{"compound": "aqueous [Ru(C3H2O4)(OH)(H2O)3]", "system": "octahedral, doublet, ligand bound by 2 carboxyl O; ligand, in any protonation state: malonate", "method": "B3LYP-D4/C-PCM with 12 explicit outer waters", "mean bond length from Ru to the ligand's carboxyl O [Å]": 2.031, "mean bond length from Ru to hydroxide [Å]": 1.950, "mean bond length from Ru to water [Å]": 2.105, "number of hydrogen bonds donated to the outer waters": 6, "number of hydrogen bonds accepted from the outer waters": 6}